1. 3C-SiC (F-43m), vacancy of Si, 3C polytype, charge +1, spin 1/2, about C2v symmetry, nucleus: C with 3 Si at 1.86 to 1.87 Å, 3.44 Å from the atom with the most spin, mean of 2 alike: DD-PBE0 on HSE06 geometries (remark: a lower, rearranged state exists; the state is in doubt; may be spin-contaminated) isotropic ¹³C hyperfine coupling a -32.3 MHz, axial ¹³C hyperfine coupling b (A∥ = a + 2b) -26.7 MHz, net spin on the atom (in its Voronoi cell) -0.307 electrons